Crystal & Symmetry & System & Method & Result \\
\hline
Ga₂Se₂Te & #109 & (001) plane strained biaxially by -1.5% & DFT-LDA & harmonic mean of the directional hole effective masses 0.326 m_e; strain energy 2.714 meV atom⁻¹; mean in-plane stress (negative in compression) -1.097 GPa \\
C₁₀H₆Te₂ & #2 & -3.6% (001) biaxial strain, out-of-plane dimension fixed & rVV10 & electron effective mass m* 1.34 m_e \\
Cs₃NbO₈ & #121 & at the lattice parameters of Rb₃NbO₈ & r²SCAN & G_VRH 16.82 GPa; modulus of elasticity (Hill average) 46.31 GPa; elastic stiffness constant C11 116.1 GPa; elastic stiffness constant C12 68.42 GPa; elastic stiffness constant C13 35.82 GPa \\
Ge2H2Cl4 & P21/c & - & r2SCAN+rVV10 & atomic volume 22.9 Å3/atom \\